DFT-r2SCAN gives the complex formed by C at the N position and antisite N on the O sublattice (C_N–N_O) in sinoite (disilicon dinitride oxide) (net charge +2 e) (remark: such values missed their lab check; the frozen core may make Si's shifts 10 to 20% too large) an initial-state Si 2p core-level shift ΔE_B with respect to the perfect crystal for the atom at 1.7 Å from the defect centre of 1.45 eV, an initial-state Si 2p core-level binding-energy shift relative to the perfect crystal (single atom 2.4 Å from the defect center, lower value of the 2 inequivalent sites at that distance) of 1.44 eV, an initial-state chemical shift of the silicon 2p binding energy, referenced to the perfect lattice, for the atom with the higher value of 2 distinct kinds lying 2.4 Å from the centre of the defect of 1.52 eV, an initial-state Si 2p core-level shift ΔE_B with respect to the perfect crystal for the atom at 3.4 Å from the defect centre of 2.42 eV, an initial-state Si 2p core-level shift ΔE_B with respect to the perfect crystal for the atom at 3.6 Å from the defect centre of 1.09 eV and an initial-state Si 2p core-level shift ΔE_B with respect to the perfect crystal for the atom at 3.8 Å from the defect centre of 1.48 eV. DFT-r2SCAN gives Cd on Si's site in 4H-SiC in P63mc (4H polytype, charge -2, on the Si site with 4 C at 1.88 to 1.89 Å) (remark: such values missed their lab check; the frozen core may make Si's shifts 10 to 20% too large) an initial-state ΔE_B(Si 2p) w.r.t. perfect crystal (avg. of 9 atoms at r = 3.1 Å from defect center, lower-valued of 2 site types at this r) of -0.97 eV and an initial-state Si 2p core-level binding energy shift relative to the pristine crystal, averaged over 3 atoms at 3.1 Å from the defect center (higher value of 2 inequivalent site types at that distance) of -0.91 eV.